First-principles data

r2SCAN run on NaCuH2S2 (Pccm), +0.5% biaxial strain in the (010) plane finished: longest distance from S to its first shell of neighbours = 1.353 Å
PBE run on In₄S₅Se (C2, monoclinic), at 1 GPa finished: longest distance from S to its first shell of neighbours = 2.779 Å, change in volume = -1.410 %
PBE+D3(BJ) run on Sb4S3Se3 (Pmc21), +2.4% uniaxial strain along [001] finished: longest distance from S to its first shell of neighbours = 2.679 Å, mean transverse strain = -0.415 %
r2SCAN run on WTiS₄ (Imma, orthorhombic), at 20 GPa finished: longest distance from S to its first shell of neighbours = 2.362 Å, change in volume = -17.88 %
r2SCAN run on AgHgAsS₃ (Cc, monoclinic), -0.8% biaxial strain parallel to (010) finished: longest distance from S to its first shell of neighbours = 2.944 Å, strain normal to the (010) plane = 0.629 %
r2SCAN+D3(BJ) run on bismuthinite (Bi₂S₃) (Pnma, orthorhombic), +2.4% biaxial strain parallel to (001) finished: longest distance from S to its first shell of neighbours = 3.057 Å, strain normal to the (001) plane = -1.524 %
PBE run on CdZnSSe (Pmm2), -1.6% biaxial strain in the (001) plane finished: longest distance from S to its first shell of neighbours = 2.560 Å, strain normal to the (001) plane = 1.965 %
rev-vdW-DF2 run on Ge2SSe (P21/m), -0.8% uniaxial strain along [100] finished: longest distance from S to its first shell of neighbours = 2.495 Å, mean transverse strain = 0.210 %
r2SCAN+D3(BJ) run on W₂Re₂SSe₇ (Pm, monoclinic), +3.6% [100] uniaxial strain finished: longest distance from S to its first shell of neighbours = 2.396 Å, mean transverse strain = -0.781 %
PBE+D3(BJ) run on ZrPtS₄ (P2/m, monoclinic), -3% biaxial strain parallel to (100) finished: longest distance from S to its first shell of neighbours = 2.531 Å, strain normal to the (100) plane = 2.438 %
PBEsol run on HfSnS₄ (Cmmm, orthorhombic) finished: longest distance from S to its first shell of neighbours = 2.639 Å
PBEsol run on Na₂LiS₃ (Amm2, orthorhombic), +1% biaxial strain parallel to (001) finished: longest distance from S to its first shell of neighbours = 2.154 Å, strain normal to the (001) plane = -0.646 %
PBE+D3(BJ) run on Zr₂Sn₂SSe₇ (Cm, monoclinic), -4.5% biaxial strain parallel to (100) finished: longest distance from S to its first shell of neighbours = 2.708 Å, strain normal to the (100) plane = 4.384 %
rev-vdW-DF2 run on Ge₄SSe₂Te (Pm, monoclinic), +1.5% [001] uniaxial strain finished: longest distance from S to its first shell of neighbours = 2.523 Å, mean transverse strain = -0.253 %
PBEsol run on TiSn₃S₆Se₂ (Cm, monoclinic), -1.2% biaxial strain parallel to (001) finished: longest distance from S to its first shell of neighbours = 2.605 Å, strain normal to the (001) plane = 0.601 %
r2SCAN+D3(BJ) run on Mo3ReS4Te4 (Pm), at 2 GPa finished: longest distance from S to its first shell of neighbours = 2.587 Å, change in volume = -3.861 %
r2SCAN+D3(BJ) run on ZnC₂S₄ (P2₁/c, monoclinic), -1% [001] uniaxial strain finished: longest distance from S to its first shell of neighbours = 1.686 Å, mean transverse strain = 0.233 %
r2SCAN run on Ga₄TeSeS₂ (Fmm2, orthorhombic), -1.5% [001] uniaxial strain finished: longest distance from S to its first shell of neighbours = 2.305 Å, mean transverse strain = 0.218 %
PBE run on Pb₆SSe₅ (C2/m, monoclinic), at 2 GPa finished: longest distance from S to its first shell of neighbours = 3.000 Å, change in volume = -3.768 %
r2SCAN+D3(BJ) run on NbWS4 (Cm), +2% biaxial strain in the (100) plane finished: longest distance from S to its first shell of neighbours = 2.495 Å, strain normal to the (100) plane = -0.580 %
PBEsol run on VSnS₄ (Cmmm, orthorhombic), at 2 GPa finished: longest distance from S to its first shell of neighbours = 2.863 Å, change in volume = -2.160 %
PBEsol run on Cd4HgS5 (Imm2), +3% biaxial strain in the (001) plane finished: longest distance from S to its first shell of neighbours = 2.557 Å, strain normal to the (001) plane = -4.624 %
PBE run on Pb₆SeS₅ (C2/m, monoclinic), +1.5% biaxial strain parallel to (010) finished: longest distance from S to its first shell of neighbours = 3.083 Å, strain normal to the (010) plane = -1.087 %
PBE+D3(BJ) run on Mo₄S₅Se₃ (Cm, monoclinic), -1.2% biaxial strain parallel to (100) finished: longest distance from S to its first shell of neighbours = 2.399 Å, strain normal to the (100) plane = 0.452 %